Computed values

a-SiO2 (4.1 OH/nm²), HfI4 adsorbed on a full inhibitor layer of bis(dimethylamino)dimethylsilane (bound by SiMe2(NMe2)2 + H* → SiC4H12N* + C2H7N; 2.1 per nm²), less one molecule per cell,, surface cell area 1.45 nm² by r2SCAN+rVV10 (remark: one patch of a glass that a learned potential made; the reference layer relaxed to a lower form; the slab has a lower form) => minimum Hf(molecule)–N(inhibitor) distance 2.63 Å, shortest distance from the molecule's Hf to the surface's O 2.23 Å, z(Hf, precursor) − z(top heavy atom, undisturbed layer) -0.8 Å, net charge of the adsorbed molecule by Bader charge analysis 0.02 e
pristine Cu(100), C atom (bonded to 2 H, O and C) of intact adsorbed EtOH, adsorption density 0.99 nm⁻² by PBEsol ΔSCF on r2SCAN+rVV10 geometries => Fermi-referenced C 1s XPS binding energy calibrated to a single measured peak 286.48 eV
the gas-phase reaction PMe3 + H2O → PMe2(OH) + CH4 by ωB97M-V//PBE0-D3(BJ) (remark: not checked against measurements) => reaction enthalpy at 298 K -42.4 kJ mol⁻¹, Δ_rG (298 K, 1 bar) -43 kJ mol⁻¹, Δ_rG (500 K, 1 bar) -43 kJ mol⁻¹, Δ_rG (700 K, 1 bar) -43 kJ mol⁻¹
PF3 adsorbed on Si-terminated IrSi(011) (axes b < a < c) by rev-vdW-DF2 => d_min(P–Ir), adsorbate P to surface Ir 2.21 Å, adsorbate F–P bond length 1.58 Å
anatase TiO2 [I41/amd], vacancy of Ti next to interstitial H, charge -3, C1 symmetry, local vibrational mode: the 2nd highest of 2, a bend or wag of H across its bond to O by r²SCAN => harm. freq. 979 1/cm, harmonic vibrational frequency with ¹⁸O substituted for ¹⁶O at an O site 0.99 Å from the defect H atom 975 1/cm
gas-phase reaction ScCp2(SMe) → ScCp2 + SMe by PBE0-D3(BJ) => r(Sc-S), leaving ligand, reactant geometry 2.427 Å, Wiberg-Mayer bond order to the leaving group (total) 0.91, reciprocal of the compliance constant of the bond that breaks 147 N/m, Bader charge of the leaving ligand in the reactant -0.65 e, electronic dissociation energy to unrelaxed fragments 372 kJ mol⁻¹
Al2O3(0001) (α phase, clean surface), ordered monolayer of the sulfonic acid C12H26O3S (R-SO3H → RSO3* + H*, R = dodecyl, H* on a surface anion), grafting density 3.41 molecules/nm², 2 per simulation cell by rev-vdW-DF2 (remark: this kind of calculation missed its lab check; such tilts were far too large) => average angle between the molecular tails and the surface normal 51.5 degrees
amorphous In-Ga-Zn-O (In:Ga:Zn = 1:3:6), O atom (bonded to 3 Ga and 1 Zn; to 3 Ga without the defect; 3.91 Å from the defect) at an O vacancy (charge +2; the missing O was bonded to 1 Ga and 3 Zn; nearest metals Ga at 2.1 Å, Zn at 2.4 Å, Zn at 2.4 Å, Zn at 2.6 Å and Zn at 2.9 Å) by r²SCAN (remark: not checked against measurements; a learned potential made the glass; includes a lasting rearrangement of the glass; without the cell's charged background, about 0.2 eV higher per unit of positive charge; with the core hole its sign may differ) => O 1s XPS binding energy shift (initial-state approximation) referenced to the mean of all O sites in the defect-free film 1.14 eV, O 1s binding energy shift without final-state effects, relative to the same atom in the absence of the defect 0.51 eV
the reaction MoH(EtCp)2* → MoH(EtCp)* + (EtCp)* on Mo(110) by rev-vdW-DF2 => Mo–C distance in the transition state, breaking bond 3.02 Å, imaginary frequency of the transition state (magnitude, rigid slab) 34 1/cm, Q_ads^TS (Bader, net) -1.39 e, ZPE difference between transition state and initial state 0.03 eV
tetragonal SnO, Cl_{O} by r2SCAN+rVV10 with HSE06 band edges + a hydrogenic model with r2SCAN's band mass (remark: an unsure finite-size correction; this method missed its lab check) => charge-state transition level (1+/0) referenced to the VBM 0.26 eV, charge-state transition level (1+/0) under the CBM 0.01 eV
MoSi2(110) surface step CH3CH(a) → CH3C(a) + H(a) (tetragonal phase, Mo/Si-terminated) by RPBE//rev-vdW-DF2 => activation energy from the adsorbed reactant 0.16 eV
monoclinic PdBi2, structure optimized with r2SCAN, axes chosen so that a > c > b by r²SCAN => average carrier speed at the Fermi level 8.16 ×10⁵ m/s
zinc blende GaAs, F_{As}, charge +2, atom: Ga with 1 F at 2.06 Å and 3 As at 2.42 to 2.49 Å, 2.1 Å from the defect by HSE06 ΔSCF on r2SCAN geometries (remark: such values missed their lab check, which had only other elements; one k-point can split like atoms by about 0.3 eV) => binding-energy shift of the Ga 2p photoemission peak from its position in the defect-free material 1.02 eV
bimolecular gas-phase exchange SiBr4 + Si2H6 → SiHBr3 + SiH3SiH2Br by r2SCAN-D4//ωB97X-D3(BJ) (remark: not checked against measurements) => enthalpy barrier at 298 K with respect to the free reactants on the singlet potential energy surface 161.8 kJ mol⁻¹
4-atom gold cluster supported on the bare (10-10) surface of wurtzite ZnO, prior to any reaction with the substrate by PBEsol (remark: the same calculation in r2SCAN+rVV10 missed its lab check; a larger cell may hold a lower, longer shape) => energy of the heaped or upright form less the flat-lying form 0.12 eV
amorphous InGaZnO4 (cooled at 3 K/ps), metal with a share of the trapped electrons at an O vacancy holding one H (charge -1; with two electrons trapped on metals) by r²SCAN (remark: such values missed their lab check, which had only other elements; a learned potential made the glass; some sites may ionize in a larger cell; some sites include a lasting rearrangement of the glass; most sites are probably less stable than at charge +1) => mean abs(C_Q) of ¹¹⁵In over 16 sites where the atom is In 244 MHz, lowest absolute value of C_Q(¹¹⁵In) across 16 sites occupied by indium 119 MHz, ¹¹⁵In C_Q magnitude (max. of 16 In sites) 406 MHz, site-to-site variation in the absolute ¹¹⁵In quadrupole coupling constant C_Q (1σ, 16 indium sites) 98 MHz, absolute value of C_Q(¹¹⁵In), averaged over the 4 sites with 3-fold oxygen coordination 338 MHz, absolute value of C_Q(¹¹⁵In), averaged over the 4 sites with 4-fold oxygen coordination 203 MHz
Ir [Fm-3m], free-standing 0.39 nm thick (100) film, 2 atomic layers, 300 K, current along [011] by RPBE on rescaled r2SCAN geometries (remark: not checked against measurements; the relaxation wasn't fully converged; functionals differ widely on its moments) => width-normalized ballistic conductance 10.7 G₀/nm, ballistic Landauer conductance per cross-sectional area G/A 2.14 ×10¹⁵ S/m², ballistic conductance per area normalized to the bulk value 1.07, conductivity relative to bulk at the same constant relaxation time 0.725, percentage of ballistic conductance carried by majority-spin electrons 46 %
gaseous HfBr4⁺, doublet, cation of: hafnium tetrabromide by ωB97X-D3(BJ) => shortest center-to-ligand Hf-Br distance 2.409 Å, maximum Hf–Br distance (central atom to ligand) 2.530 Å, narrowest Br–Hf–Br angle 71 degrees, θ_max(Br–Hf–Br) 116 degrees
gas-phase reaction HfCl4 + H2O → HfCl3(OH) + HCl by transition-state theory on ωB97M-V//PBE0-D3(BJ) (remark: not checked against measurements; the barrier from the reactants' complex may be much higher) => log10 of the reaction frequency per molecule (s⁻¹) in 100 Pa of co-reactant at 200 °C 1.7, log10 of the reaction frequency per molecule (s⁻¹) in 100 Pa of co-reactant at 300 °C 2.1, log10 of the reaction frequency per molecule (s⁻¹) in 100 Pa of co-reactant at 400 °C 2.3
isolated neutral Zr–Bi atom pair, μ < 0 if Bi is δ−, lowest-energy electronic solution found by scalar-relativistic r2SCAN => electric dipole moment at an internuclear distance of 0.8 Å -4.18 D, electric dipole moment at an internuclear distance of 0.9 Å -4.17 D, electric dipole moment at an internuclear distance of 1 Å -4.43 D, electric dipole moment at an internuclear distance of 1.1 Å -4.63 D, electric dipole moment at an internuclear distance of 1.2 Å -3.81 D, electric dipole moment at an internuclear distance of 1.3 Å -1.35 D
isolated neutral Hf–W atom pair, lowest state found, classical two-body scattering using the repulsive portion of V(R), COM collision energy by scalar-relativistic r2SCAN (remark: not checked against measurements) => transport cross section at 100 eV 4.93 Å², transport cross section at 300 eV 3.39 Å², transport cross section at 1000 eV 2.08 Å², transport cross section at 3000 eV 1.25 Å²
the gas-phase reaction Ni(Me-amd)2 → NiH(Me-amd) + CH3NC(CH3)NCH2, Me-amd: N,N'-dimethylacetamidinate by optB88-vdW//ωB97M-V (remark: the same calculation in ωB97M-V missed its lab check on main-group barriers; the saddle lies below the separated products; a bond opens before this saddle, over an unknown barrier; the products need a change of spin) => ΔH‡_298 (single step) 100.0 kJ mol⁻¹
the reaction Ru(acac)3* → Ru(acac)2* + acac* on Ru(0001) precovered with 0.6 acac per nm², 1.59 nm² cell, acac: acetylacetonate by r2SCAN+rVV10//rev-vdW-DF2 (remark: the same calculation in rev-vdW-DF2 missed its lab check on clean surfaces' barriers; the barrier may be too high, as the path starts above the reactants' lowest state; DFT didn't follow the whole path) => activation energy from the adsorbed reactant 1.16 eV
glassy Ga2O3, Ga atom (bonded to 4 O; 3.89 Å from the defect) at an O vacancy holding one H (charge +1; as H on metal; the missing O was bonded to 3 Ga; nearest metals Ga at 1.9 Å, Ga at 2.2 Å, Ga at 2.3 Å, Ga at 3.3 Å and Ga at 3.7 Å) by r²SCAN (remark: such values missed their lab check; a learned potential made the glass) => ⁷¹Ga quadrupolar coupling constant C_Q 25.2 MHz, EFG asymmetry parameter η 0.53